DFT results

| compound | symmetry | system | functional | remark | result |
|---|---|---|---|---|---|
| N-decorated O vacancy near the interface of amorphous La<sub>2</sub>O<sub>3</sub> on amorphous SiO<sub>2</sub> | - | distance from interface 1 into the amorphous La<sub>2</sub>O<sub>3</sub>: 0.5 Å | HSE06 | one site in one model; this method missed its lab check | isotropic N-14 hyperfine coupling constant of the atom with the largest spin density, charge state +2 24.6 MHz |
| amorphous InGaO_x (In/Ga = 1/1) | - | In atom (bonded to 5 O; 3.36 Å from the defect) at an O vacancy with one H 4.3 Å away (charge -1; as H on metal; the missing O was bonded to 1 In and 2 Ga; the metals nearest to the vacant site are Ga at 1.6 Å, Ga at 1.7 Å, In at 1.8 Å, Ga at 2.7 Å and Ga at 4.2 Å) | HSE06 on r2SCAN geometries | such values missed their lab check, which had only other elements; a learned potential made the glass; metals trap two of the electrons, and in HSE06 such forms are almost never as stable as charge +1 | ¹¹⁵In nuclear quadrupole coupling constant (C_Q) -238 MHz |
| polar orthorhombic ZrO<sub>2</sub> (space group 29) with cation-site Nd at 6.25% and compensating O vacancies on 1.56% of the O sublattice | - | (111) film, -2% biaxial strain, Zr<sub>30</sub>Nd<sub>2</sub>O<sub>63</sub> SQS cell, single domain, axis 1 = long axis, axis 3 ∥ P (fluorite reference) | r2SCAN+rVV10 | not checked against measurements | piezoelectric modulus e<sub>31</sub> -0.82 C/m2; piezoelectric modulus e<sub>32</sub> -2.08 C/m2; piezoelectric modulus e<sub>15</sub> 0.10 C/m2; piezoelectric modulus e<sub>24</sub> 0.73 C/m2 |
| In-Ga-Zn oxide (amorphous, 2:1:3 metal atomic ratio) | - | Zn atom (bonded to 4 O; 3.40 Å from the defect) at an O vacancy holding one H (charge -1; as H on metal; the missing O was bonded to 3 In; nearest metals In at 2.1 Å, In at 2.6 Å, In at 2.6 Å, Ga at 2.6 Å and Ga at 3.1 Å) | LAK on r2SCAN geometries | such values missed their lab check; a learned potential made the glass; the structure isn't a minimum in HSE06; it may ionize in a larger cell; metals trap two of the electrons, and in HSE06 such forms are almost never as stable as charge +1 | electric quadrupole interaction constant C_Q(⁶⁷Zn) -26.3 MHz |
| cubic Y2O3 | Ia-3 | Ge on Y's site next to Si on Y's site, charge +1, spin 1/2, on the Y site with 6 O at a mean 2.28 Å and the Y site with 6 O at a mean 2.28 Å, about C1 symmetry, nucleus: Ge with 3 O at 1.82 to 1.89 Å, part of the defect and with the most spin | PBEsol on HSE06 geometries | this charge is never the stable one | Voronoi spin population of the atom 0.439 electrons |
| In-Ga-Zn oxide (amorphous, 3:2:1 metal atomic ratio) | - | O atom (neighbours Ga at 1.82 Å (which has 4 O), Zn at 1.97 Å (5 O), In at 2.13 Å (6 O)), sample 2, generated by quenching, no defect introduced, smeared by 1 eV, energy axis anchored to the peak position measured for ZnO | LAK with a full core hole on r2SCAN geometries | not checked against measurements; a learned potential made the glass | X-ray absorption cross-section σ at O K-edge peak 1 of 2 0.96 Mb; cross section at the 2nd of 2 maxima in the O K-edge NEXAFS 1.04 Mb |
| PtAl<sub>2</sub> (platinum dialuminide) | No. 225 | Y substituting for Pt (YPt) | r²SCAN | not checked against measurements | Y impurity formation energy, referenced to bulk Y and bulk Pt 3.46 eV |
| gas-phase dissociation Te(NH2)(NHtBu) → Te(NH2) + NHtBu | - | - | ωB97M-V//ωB97X-D3(BJ) | not checked against measurements | BDE(0 K) 2.12 eV |
| B-substituted InGaZnO<sub>4</sub> (R3m, 11.1% of the Zn sublattice, 1.4×10²¹ cm⁻³) | - | Ga and Zn on separate crystal planes, periodically arranged neutral dopants, cell fixed to the undoped r2SCAN one, site point group m, spin-orbit interaction omitted | HSE06 on r2SCAN geometries | not checked against measurements; another form is close in energy, and other methods may prefer it | penetration of the Fermi level into the conduction band 1.353 eV |
| amorphous InZnO_x (In/Zn = 1/2) | - | O atom (bonded to 1 In and 3 Zn; 3.85 Å from the defect) at interstitial H (charge +1; as a hydroxyl; nearest metals Zn at 2.4 Å, Zn at 2.5 Å, In at 2.7 Å, In at 2.7 Å and Zn at 3.0 Å) | r²SCAN | not checked against measurements; a learned potential made the glass; without the cell's charged background, about 0.2 eV higher per unit of positive charge; with the core hole its sign may differ | O 1s binding energy shift without final-state effects, relative to the O average in the defect-free film 0.31 eV; initial-state oxygen 1s core-electron binding energy minus that of the same atom without the defect 0.02 eV |
| Ir (iridium) | No. 225 | randomly distributed S_Ir substitutional defects, 2.9 defects per 100 lattice sites | PBEsol | not fully relaxed | density of states at the Fermi level 0.89 states/(eV atom) |
| CH<sub>3</sub>NHCH<sub>2</sub>CH<sub>2</sub>N(CH<sub>3</sub>)CH<sub>3</sub> surface species on a Ni<sub>2</sub>Al<sub>3</sub>(10-11) slab with aluminum termination | - | - | detailed balance with unit sticking on optB88-vdW//rev-vdW-DF2 | the same calculation in rev-vdW-DF2 missed its lab check on binding energies | base-10 logarithm of the desorption rate constant in s⁻¹ at 200 °C 0.0; base-10 logarithm of the desorption rate constant in s⁻¹ at 300 °C 3.4; base-10 logarithm of the desorption rate constant in s⁻¹ at 400 °C 5.8 |
| gas-phase ligand exchange Al(CH3CH(CH3)O)(CH3)2 + In(CH3)3 → Al(CH3)3 + In(CH3CH(CH3)O)(CH3)2 | - | - | collision-limit rate theory on PBE0-D3(BJ)//ωB97X-D3(BJ) | not checked against measurements; no saddle was found, and the real rate may be far lower | log10 rate constant (upper bound, cm3 molecule-1 s-1, 100 °C, high-P limit) -20.7; log10 rate constant (upper bound, cm3 molecule-1 s-1, 200 °C, high-P limit) -18.4; log10 rate constant (upper bound, cm3 molecule-1 s-1, 300 °C, high-P limit) -17.0; log10 rate constant (upper bound, cm3 molecule-1 s-1, 400 °C, high-P limit) -15.9 |
| Sb/Ti(0001) (single adatom, B step, triangular microfacet) | - | - | transition-state theory on r2SCAN+rVV10 with PBEsol's prefactor | this method missed its lab check on barriers; the prefactor is assumed, and may be tenfold off; only a scale, as the barrier is under 3 kT | single-path rate of adatom descent at the step via atomic exchange at 400 °C 1e+11 s⁻¹ |
| clean AlN(10-10) | - | band of the C-H stretch of CH3 bonded to N (the 4th highest in wavenumber of 6 such; 2 modes per cell) at the reacting site after the step Hf(NMe2)4 → Hf(NMe2)3* + NMe2*, cell area 0.9 nm² | HSE06-D3(BJ) | the product may have lower forms | intensity-weighted band center in the harmonic approximation 3050 cm-1 |
| interstitial H near the interfaces of Hf<sub>0.5</sub>Zr<sub>0.5</sub>O<sub>2</sub> on an interfacial SiO<sub>2</sub> layer on Si(001) | - | interface 2, first SiO<sub>2</sub>/Hf<sub>0.5</sub>Zr<sub>0.5</sub>O<sub>2</sub> contact, site 2.3 Å inside a-Hf<sub>0.5</sub>Zr<sub>0.5</sub>O<sub>2</sub>, coordinated by 1 O at q = +1, by 2 Hf at q = -1 | r²SCAN | one site in one model; one charge is only metastable; includes a wider rearrangement of the stack; the H stays a proton, with its electrons on the stack's own atoms; the same calculation in HSE06 missed its lab check | ε(0/-1) − E<sub>VBM</sub>, Si -0.25 eV |
| InP(110) clean surface | - | reaction AlMe3 → AlMe2* + Me* (dissociative adsorption), 1.47 nm² surface cell | r2SCAN+rVV10 | not checked against measurements | pre-reaction adsorption energy, negative when bound -1.45 eV; product energy referenced to the separated reactants -1.31 eV; reaction energy ΔE, separated reactants → product, at the most favorable site found -1.42 eV |
| reactant-complex minimum on the gas-phase potential energy surface for the addition MoO<sub>2</sub>Cl<sub>2</sub> + HCOOH → MoO(HCOO)(OH)Cl<sub>2</sub> | - | total electron spin 0 | PW6B95-D3(BJ)//ωB97X-D3(BJ) | not checked against measurements | ΔH_298 with respect to the isolated reactants -44.1 kJ mol⁻¹ |
| the reaction CH2CH* → C2H2* + H* on Al-terminated NiAl(100) | - | - | r2SCAN+rVV10//rev-vdW-DF2 | not checked against measurements | reaction energy with each species adsorbed separately -0.20 eV |
| the reaction Si2H6* → 2 SiH3* on Si-terminated tetragonal MoSi2(112) precovered with 8.1 Cl per nm² | - | 1.24 nm² cell | rev-vdW-DF2 | not checked against measurements; the surface itself rearranges; the layer rearranges into a higher form than its reference, and a lower one may exist; the layer has a lower arrangement that the search missed; may include a further rebuilding of the surface | reaction energy with each species adsorbed separately 0.66 eV |
| Si<sub>2</sub>N<sub>2</sub>O in non-crystalline form | - | reaction Si-N + CH3OH → Si-OCH3 + H-N of one molecule with one Si-N bond, reactant complex, 1.69 Å bond chosen as representative, attacked site SiO_1N_3, leaving N bound to 3 Si at 90° and 156° to the reacting bond | r2SCAN+rVV10 | a learned potential made the glass; other bonds change too | partial charge of the attacked silicon from Bader analysis 3.15 e; Bader effective charge of the departing N atom -2.32 e; Bader charge q of the O from the incoming molecule -1.34 e; Bader effective charge of the H atom that undergoes transfer 0.66 e |
| HfSe<sub>2</sub> (hafnium diselenide) | No. 164 | decohesion between adjacent (10-10) planes, 1T, cut between planes spaced 1.08 Å apart, Se on both fracture faces | r2SCAN+rVV10 | - | decohesion stress at 1.05 Å opening without atomic relaxation 10.3 GPa; decohesion stress at 1.4 Å opening without atomic relaxation 6.86 GPa; decohesion stress at 1.9 Å opening without atomic relaxation 3.61 GPa; decohesion stress at 2.6 Å opening without atomic relaxation 1.63 GPa; decohesion stress at 3.6 Å opening without atomic relaxation 0.63 GPa |
| cyclo[C(CH<sub>3</sub>)(SiH<sub>2</sub>)CHCHCHCH](ads) → MeCp(ads) + SiH<sub>2</sub>(ads) on ZrSi<sub>2</sub>(021) with Si termination (c < a < b setting) | - | - | r2SCAN+rVV10//rev-vdW-DF2 | the same calculation in rev-vdW-DF2 missed its lab check | activation energy (E<sub>a</sub>) relative to the adsorbed reactant state 0.79 eV |
| supported 6-atom Sb cluster on hydroxylated m-HfO<sub>2</sub>(-111) bearing 2.3 terminal and 2.3 bridging OH groups per square nanometre | - | most stable structure located, not reacted with the substrate | PBEsol | the same calculation in r2SCAN+rVV10 missed its lab check; a cluster reacted with the surface in this method | average adatom–adatom binding energy per atom of the cluster, isolated-adatom reference (positive = attractive) 1.80 eV; dissociation energy for loss of one atom as an isolated adatom 2.43 eV; per-atom atomisation energy of the adsorbed cluster into gas-phase atoms, leaving the clean slab 2.70 eV; E_4 + E_2 − E<sub>N</sub> (adsorbed clusters, N the total number of atoms) 1.04 eV; E_3 + E_3 − E<sub>N</sub> (adsorbed clusters, N the total number of atoms) 1.92 eV |